Computed values

| compound | space group | system | theory | result |
|---|---|---|---|---|
| SrK4Se2F2 | P4/mmm, #123 | +2.4% uniaxial deformation along [001] | PBE+D3(BJ) | strain energy -0.030 meV per atom; σ_uniaxial (tensile > 0) 0.088 GPa |
| SnHgCO | R3m, #160 | strained +3.6% in shear between [1-100] and [0001] | MACE-MPA-0 (machine-learned potential) | strain energy 2.163 meV per atom; shear stress σ_s 1.120 GPa |
| In2Ga2P3Sb | Amm2 | -0.8% uniaxial strain along [100] | MACE-MPA-0 (machine-learned potential) | strain energy 0.396 meV per atom; σ_uniaxial (tensile > 0) -0.615 GPa |
| BiSi2NbO8 | I-4m2, #119 | +2.25% strain along [001], no Poisson relaxation | PET-OMat-S (machine-learned potential) | strain energy 7.544 meV per atom; σ_uniaxial (tensile > 0) 8.778 GPa |
| Sb2GeO5 | Cmc21, #36 | strained +2.25% in shear between [100] and [001] | GGA-PBEsol | strain energy 0.247 meV per atom; shear stress σ_s 0.259 GPa |
| Ge2Bi2Te5 | R3m, #160 | (0001)-plane biaxial strain: +0.75% | LDA | strain energy 0.871 meV per atom; half-trace of the in-plane stress tensor (compression negative) 0.610 GPa |
| Sn2PbBaS4 | C2/m, #12 | (010) in-plane biaxial strain of +1.5%, no out-of-plane cell relaxation | GGA-PBEsol | strain energy 3.635 meV per atom; half-trace of the in-plane stress tensor (compression negative) 1.462 GPa |
| Al6PAs3Sb2 | Pmm2, #25 | +2.4% uniaxial deformation along [010] | MACE-MPA-0+D3(BJ) (machine-learned potential) | strain energy 3.462 meV per atom; σ_uniaxial (tensile > 0) 1.909 GPa |
| GaVC2 | P3m1 | +4.5% uniaxial strain along [0001], other dimensions held | SevenNet-l3i5 (machine-learned potential) | strain energy 8.600 meV per atom; σ_uniaxial (tensile > 0) 4.724 GPa |
| TiZrPb2O6 | Pmm2, #25 | (010)-plane biaxial strain: +1.5% | GGA-PBE | strain energy 2.312 meV per atom; half-trace of the in-plane stress tensor (compression negative) 1.867 GPa |
| Sn2NiCu4Ag | Amm2, #38 | (100) in-plane biaxial strain of +1%, no out-of-plane cell relaxation | MACE-MPA-0 (machine-learned potential) | strain energy 1.931 meV per atom; half-trace of the in-plane stress tensor (compression negative) 1.980 GPa |
| ordered Si0.5Ge0.5 | Pmm2, #25 | (001)-plane biaxial strain: -1.5% | LDA | strain energy 4.746 meV per atom; half-trace of the in-plane stress tensor (compression negative) -2.448 GPa |